First-principles data

* model 2 of the a-SiO2/a-InGaZnO4 interface with a nearby O vacancy and added H, 3.2 Å from interface 1 on the amorphous InGaZnO4 side: HSE06 (remark: one site in one model; a metastable level; the passivant doesn't stay bonded at the defect; includes a wider rearrangement of the stack; this method missed its lab check) ε(+2/+1) − E_VBM, a-InGaZnO4 1.35 eV
* N on O's site with added H near the interface of amorphous Al2O3 on amorphous InGaZnO4, 2.7 Å into the amorphous InGaZnO4 from interface 2: TASK (remark: one site in one model; includes a wider rearrangement of the stack; an unsure charge correction; its depth differs with its charge; the same calculation in HSE06 missed its lab check) ε(+3/0) − E_VBM, a-InGaZnO4 1.01 eV